[r²SCAN] beta-Ti3Au in Pm-3n, substitutional Li impurity at the Ti site, 1 out of 24: substitutional energy = 1.44 eV
[LDA] La6Ge2AsTe3 in P-1, neutral La vacancy (next to 2 As, 1 Ge and 3 Te), 36-atom supercell, elemental reference states (remark: doubtful: it includes the strain energy of another functional's geometry): formation enthalpy = 4.43 eV
[GGA-PBEsol] orthorhombic antiperovskite Ba3SiO, (0 0 1) surface, 14.8 Å thick layer: surface energy = 0.47 J m-2
[r2SCAN+rVV10] Ca2MnAlO5 in Cm: average DOS within approximately ±0.4 eV of the Fermi level = 0.072 states/eV per atom, spin polarization around the Fermi energy = 100 %, maximum local spin moment = 3.461 Bohr magnetons
[HSE06] Ba2CaBiO6 in R-3, (11-20) surface, 6.1 Å thick layer (remark: doubtful: it includes the strain energy of another functional's geometry): surface energy = 0.76 J m-2
[WC] Mg3TiRh4 in P4/mmm: average DOS within approximately ±0.4 eV of the Fermi level = 0.420 states/eV per atom
[AM05] vanadium disilicide in P3212, substitutional Pb impurity at the vanadium site, 1 out of 9: average DOS within approximately ±0.4 eV of the Fermi level = 0.444 states/eV per atom
[HSE06] Sc3GeS2, (001) film, about 11 Å thick ({110} on the underlying cubic axes), with Ga for the outermost Sc: computed band-gap energy = 0.00 eV
[HSE06] scandium(III) telluride in Fddd, (0 0 1) surface, 6.1 Å thick layer: mean nearest-neighbour distance = 2.820 Å, geometric slab thickness excluding atomic radii = 4.198 Å, smallest interatomic separation = 2.780 Å
[HSE06] BaGaAl in P4/nmm, (100) surface, 4.4 Å film: computed minimum direct energy gap = 0.490 eV
[r2SCAN+SOC] MgLaPt in P31m, neutral Mg vacancy, 27-atom supercell, elemental reference states (remark: doubtful: it includes the strain energy of another functional's geometry): formation enthalpy = 1.29 eV
[PBEsol+DMFT] molybdenum(III) oxide in R-3c: largest persistent d-electron local moment in the paramagnet = 0.000 Bohr magnetons, largest unscreened (instantaneous) d-shell local moment = 1.626 Bohr magnetons, ratio of the quasiparticle effective mass to the band mass = 1.138
[HSE06] LaSnSe in I4/mmm, neutral Sn-on-Se antisite defect, 30-atom simulation cell: average DOS within approximately ±0.4 eV of the Fermi level = 0.258 states/eV per atom
[HSE06] Cd5ZnSeTe5 in Cm, neutral native Se interstitial, 36-atom supercell, elemental reference states (remark: doubtful: it includes the strain energy of another functional's geometry): formation enthalpy = 0.60 eV
[GGA-PBEsol] TlSbO4 in Cmmm, (100) surface, 10.3 Å film: surface energy = 1.59 J m-2
[r²SCAN] Ta2NbW3C6 in Cm, substitutional Hf impurity at the W site (site 2 of 3), 1 out of 6 (remark: doubtful): substitutional energy = 0.19 eV